Simulation summary

[DFT-r2SCAN] IrLi2O12Pt6Ru3 (space group P312): rigidity modulus = 64 GPa, Young's modulus (Y) = 173 GPa
[DFT-r2SCAN] Zr6SiSb2 (space group P-62m): rigidity modulus = 66 GPa, Young's modulus (Y) = 167 GPa
[r²SCAN+rVV10] NiSSe (space group Pmn21): rigidity modulus = 58 GPa, Young's modulus (Y) = 142 GPa
[DFT-r2SCAN] S25Ti24 (space group C2): rigidity modulus = 97 GPa, Young's modulus (Y) = 235 GPa
[DFT-r2SCAN] F2OSr2 (space group P-3m1): rigidity modulus = 35 GPa, Young's modulus (Y) = 92 GPa
[DFT-PBEsol] Ca2NbO6Tl (space group P21/c): rigidity modulus = 59 GPa, Young's modulus (Y) = 155 GPa
[DFT-r2SCAN] NaCuTe (space group P63/mmc): rigidity modulus = 20 GPa, Young's modulus (Y) = 51 GPa
[r²SCAN+rVV10] I2Mg2S (space group P-3m1): rigidity modulus = 16 GPa, Young's modulus (Y) = 41 GPa
[r²SCAN+D4] Br2Se2Ta (space group C2/m): rigidity modulus = 15 GPa, Young's modulus (Y) = 37 GPa
[DFT-r2SCAN] N12Rb3Ti8 (space group P-3m1): rigidity modulus = 37 GPa, Young's modulus (Y) = 101 GPa
[DFT-r2SCAN] ErKS2 (space group R-3m): rigidity modulus = 32 GPa, Young's modulus (Y) = 80 GPa
[DFT-r2SCAN] Al5GaO9 (space group P-3): rigidity modulus = 152 GPa, Young's modulus (Y) = 379 GPa
[r²SCAN+rVV10] Cs2F10K2Mg3 (space group I4/mmm): rigidity modulus = 34 GPa, Young's modulus (Y) = 86 GPa
[DFT-r2SCAN] NASICON-type As3NaO12Ti2: rigidity modulus = 47 GPa, Young's modulus (Y) = 122 GPa
[DFT-r2SCAN] CdPt2Ti (space group Pmmn): rigidity modulus = 59 GPa, Young's modulus (Y) = 161 GPa
[DFT-r2SCAN] AlGe2Te3Zr3 (space group Pmmn): rigidity modulus = 58 GPa, Young's modulus (Y) = 142 GPa
[r²SCAN+U] AlO4V (space group P-1): rigidity modulus = 60 GPa, Young's modulus (Y) = 155 GPa
[r²SCAN+U] AlNdO3 (space group R-3c): rigidity modulus = 128 GPa, Young's modulus (Y) = 318 GPa
[r²SCAN+U+rVV10] Cu2O4Po (space group I41/a): rigidity modulus = 66 GPa, Young's modulus (Y) = 176 GPa
[DFT-r2SCAN] Ge4Ni3Pt (space group Pm): rigidity modulus = 69 GPa, Young's modulus (Y) = 179 GPa
[DFT-r2SCAN] Hf3S4 (space group P63/m): rigidity modulus = 47 GPa, Young's modulus (Y) = 119 GPa
[r²SCAN+U] Al2FeLi3O6 (space group I-42d): rigidity modulus = 51 GPa, Young's modulus (Y) = 131 GPa
[DFT-r2SCAN] C4MoTi3 (space group P63/mmc): rigidity modulus = 212 GPa, Young's modulus (Y) = 511 GPa
[DFT-r2SCAN] B4Cd7O12 (space group P21/c): rigidity modulus = 35 GPa, Young's modulus (Y) = 94 GPa
[DFT-r2SCAN] ZnBe4Te5 (space group R3m): rigidity modulus = 37 GPa, Young's modulus (Y) = 92 GPa
[r²SCAN+rVV10] As3Hf3K2P4Pd9 (space group Pm): rigidity modulus = 54 GPa, Young's modulus (Y) = 142 GPa
[DFT-PBEsol] BaPt4Y3 (space group Pmmn): rigidity modulus = 27 GPa, Young's modulus (Y) = 71 GPa
[r²SCAN+rVV10] CdSb2Zn (space group P212121): rigidity modulus = 27 GPa, Young's modulus (Y) = 68 GPa
[DFT-r2SCAN] O14RhRu3Tl4 (space group Pmma): rigidity modulus = 79 GPa, Young's modulus (Y) = 207 GPa
[r²SCAN+U] AlFeNa2O4 (space group Pc): rigidity modulus = 35 GPa, Young's modulus (Y) = 93 GPa
[DFT-r2SCAN] C3HfTa2 (space group Pmmn): rigidity modulus = 222 GPa, Young's modulus (Y) = 537 GPa
[r²SCAN+U] Ni4GeO6 (space group C2/m): rigidity modulus = 99 GPa, Young's modulus (Y) = 250 GPa